Calculated properties

Compound  Symmetry  Case  Theory  Remark  E_form [eV]
Ga3Al3P4As2  Cm  neutral phosphorus-on-aluminum antisite (next to 1 As and 3 P), 36-atom cell, chemical potentials of the pure elements  HSE06 hybrid DFT  doubtful: it includes the strain energy of another functional's geometry  3.46
MnIr3  I4/mmm  neutral iridium-site vacancy (site 2 of 2), Mn-rich case, periodic cell with 32 atoms  SOGGA  doubtful: it includes the strain energy of another functional's geometry  2.77
Cd3Zn2S2Te3  Cm  neutral S-on-Te antisite (next to 4 Cd), 30-atom cell, from the pure elements  HSE06 hybrid DFT  doubtful: it includes the strain energy of another functional's geometry  -0.71
Au7CuAl2  I4/mmm  neutral copper-on-gold antisite (11-fold site), 30-atom cell, chemical potentials of the pure elements  r2SCAN meta-GGA  -  0.38
PtNi3Al4  I4/mmm  neutral aluminum-on-platinum antisite, 32-atom cell, chemical potentials of the pure elements  optB88-vdW  doubtful: it includes the strain energy of another functional's geometry  2.54
Ca4Mg3H14  P-62m  neutral hydrogen-site vacancy (12-fold site), 63-atom cell, chemical potentials of the pure elements  GGA-PBEsol  -  1.27
Na3MoO3F3  R3  neutral helium interstitial, 30-atom cell, chemical potentials of the pure elements  r²SCAN+rVV10  -  0.35
InAl3P3As  Pmm2  neutral phosphorus-site vacancy (site 3 of 3), 64-atom cell, chemical potentials of the pure elements  GGA-PBEsol  -  4.21